{"formula": "amorphous SiO2 (4.1 OH per nm²) with Ru(tmm)(CO)3 chemisorbed as O-Ru(CO)3(tmm·H)* via H transfer from O-H* to the tmm ligand", "case": "reaction Ru(CO)3(tmm·H)* + H2 → RuH(CO)3(tmm·H)* + H* (with that H on an atom that held the fragment), 1.45 nm² cell, gas at 10 Pa", "xc": "transition-state theory on HSE06-D3(BJ)//r²SCAN+rVV10", "remark": "not checked against measurements; a by-product's leaving isn't counted; a product has no bond to the surface, and might desorb; one patch of a glass that a learned potential made; other bonds change too; the product can fall back, so it assumes a further step that takes 1 s; the slab has a lower form; with estimated vibrations", "log10 of the net turnover frequency in s⁻¹ at 150 °C, neglecting competing reactions": -11.8, "log10 of the net turnover frequency in s⁻¹ at 250 °C, neglecting competing reactions": -9.0, "log10 of the net turnover frequency in s⁻¹ at 350 °C, neglecting competing reactions": -7.1, "log10 of the net turnover frequency in s⁻¹ at 450 °C, neglecting competing reactions": -7.1}
{"formula": "amorphous InGaZnO4", "case": "Zn atom (bonded to 4 O; 3.64 Å from the defect) at interstitial H (charge -1; as a hydroxyl; nearest metals Zn at 2.3 Å, Zn at 2.5 Å, Zn at 2.6 Å, In at 2.7 Å and Ga at 3.3 Å)", "xc": "HSE06 on r²SCAN geometries", "remark": "such values missed their lab check; a learned potential made the glass; it may ionize in a larger cell; metals trap two of the electrons, and in HSE06 such forms are almost never as stable as charge +1", "⁶⁷Zn quadrupole coupling C_Q (eQV_zz/h) [MHz]": 17.2}
{"formula": "Si(111):H (1 H per top Si)", "case": "etch step (*Si)SiHCl2 + H2O(g) → *SiH + SiHCl2(OH)(g) (H2O breaking the last Si-Si back bond), 1.15 nm² cell", "xc": "r²SCAN+rVV10", "zero-point energy correction to the barrier relative to the adsorbed reactant [eV]": -0.04, "ZPE correction to the transition-state energy relative to the separated reactants [eV]": -0.01, "zero-point energy correction to the adsorption energy prior to reaction [eV]": 0.03, "ZPVE term in ΔEr (sep. reactants → sep. products) [eV]": -0.01}
{"formula": "vacuum-separated HfO2 (110) slab containing 8 cation layers and constructed from the monoclinic structure (space group P21/c)", "case": "with 1 × (O replaced by NH) on each face per 38 Å² cell", "xc": "r²SCAN+rVV10", "remark": "not checked against measurements", "average Bader charge per cation in cation layer 1 from each surface, both sides averaged [e]": 2.55, "average Bader charge per cation in cation layer 2 from each surface, both sides averaged [e]": 2.61, "average Bader charge per cation in cation layer 3 from each surface, both sides averaged [e]": 2.65, "average Bader charge per cation in cation layer 4 from each surface, both sides averaged [e]": 2.65}